Simulation summary

At the r2SCAN meta-GGA level, tetragonal PdFeSi (P4/nmm, #129) shows an interband ε2 (0.5 eV) of 52, an interband ε2 (0.75 eV) of 53, an interband ε2 (1 eV) of 36, an interband ε2 (1.25 eV) of 30, an interband ε2 (1.5 eV) of 24 and an interband ε2 (2 eV) of 17.